First-principles data

mBEEF run on orthorhombic AlPd6Hf in Cmmm, Cmmm configuration (remark: doubtful: it includes the strain energy of another functional's geometry) finished: total energy with respect to the P4/mmm-ordered phase = 14.43 meV atom⁻¹